Calculated properties

crystal	symmetry	system	theory	result
barium copper iron oxide (BaCuFeO3)	No. 64	-	r2SCAN+U	mass per unit volume 5.05 g/cm³; decomposition energy ΔEd (compound minus competing phases) 25 meV per atom
lanthanum bismuth zinc oxide (LaBiZnO4)	No. 14	without spin polarization	r2SCAN+rVV10	mass per unit volume 7.31 g/cm³; energy of cohesion 5.09 eV atom⁻¹